Simulation summary

Mn5Ge, (100) film, t ≈ 7 Å, outermost Mn atoms replaced with Cu by GGA-PBEsol (remark: doubtful) => mean distance to the nearest neighbour 2.423 Å, height between the outermost atoms 5.790 Å, distance from a replaced site to the nearest atom of the rest of the film 2.428 Å
Cs3Rb2I5 in C2/m by GGA-PBEsol => transverse speed of sound in a polycrystal 1.115 km/s, elastic Debye temperature 98.92 K